Computed values

bare m-ZrO₂(1̄11) surface, surface Zr atom (bonded to 6 O, and to N of the adsorbate; 1.3 Å below the adsorbate-free surface's top heavy atom) beside intact adsorbed pyridine, adsorbed at a surface density of 0.75 × 10¹⁴ per cm²
functional: r²SCAN on r²SCAN+rVV10 geometries
net Bader charge of the zirconium atom in the ground state: 2.64 e
Bader charge on Zr in the core-hole state, including the charge of the hole: 2.68 e